Calculated properties

HSE gives CdBe3S4 [R3m] a ΔEf of -0.97 eV atom⁻¹. isotropic Eliashberg theory in r2SCAN predicts that TiTa2Mo [Immm] has a Tc obtained from the isotropic Eliashberg equations with the r²SCAN functional of 4.0 K. r2SCAN+rVV10 with independent particles and HSE06's gap predicts that copper aluminum ditelluride [I-42d] has a difference in optical absorption threshold between polarizations of 0.07 eV, an IPA optical dielectric constant of 8.04, a theoretical maximum solar cell efficiency for a film 500 nm thick of 14.6 % and an absorption coefficient at 589 nm of 0.00 per μm. r²SCAN predicts that the (11-20) surface of Hf9W4Se [P63/mmc] has an E_surf of 1.92 J m⁻².